Simulation summary

Calculations on the Si_Zn-V_Zn associate in zinc monoxide (charge 0, atom: O with 3 Zn at 1.88 to 1.89 Å, 2.1 Å from the defect) with r2SCAN yield a net Bader charge on O in the ground state of -1.24 e and a shift in the QTAIM atomic charge of O from its value in the defect-free crystal of 0.03 e.